Calculated properties

DFT (r2SCAN) gives AuPd2Fe in P4/mmm a reflectance at 450 nm of 64 %, a reflectance at 550 nm of 69 %, a reflectance at 633 nm of 68 % and a reflectance at 650 nm of 69 %.